* Ga2 Ir1 Os1 Th3 (Imm2): DFT (r2SCAN) shear modulus 40 GPa, Young's modulus 107 GPa
* CoCrF7 (P1): r2SCAN+U+rVV10 volume 14.4 Å³ per atom